DFT results

According to HSE06 ΔSCF on r2SCAN+rVV10 geometries, an N atom (in a molecule with no bond to the surface; bonded to 2 H and C; accepting an H bond from O, donating an H bond to O) of intact adsorbed (3-aminopropyl)triethoxysilane on α-cristobalite SiO2(101) with 4.9 single silanols per nm² (coverage 0.61 per nm²) (remark: not checked against measurements) has a core-level N 1s binding-energy shift (relative to N bonded to 2 H and C in gaseous APTES) of 0.46 eV.